atomic hydrogen adsorbed on the Al-terminated (100) surface of RuAl with 6.5 preadsorbed CH₃ per nm² (1.07 nm² cell) was studied in rev-vdW-DF2, where its shortest adsorbate-to-substrate H–Ru bond distance equals 1.65 Å.